Crystal; Symmetry; Functional; Remark; Maximum zone-center phonon frequency (no LO-TO splitting) [1/cm]
Sn5C3; P-43m; GGA-PBEsol; without LO-TO splitting; 478